Simulation summary

formula & symmetry & case & functional & relative change in the (001) interplanar spacing [%] \\
\hline
Sc$_{5}$Co$_{4}$Pd & #123 & -1% biaxial strain in the (001) plane & r2SCAN & 0.812 \\
Sn$_{2}$TiO$_{4}$ & #135 & +4.5% biaxial strain in the (001) plane & r2SCAN & -1.391 \\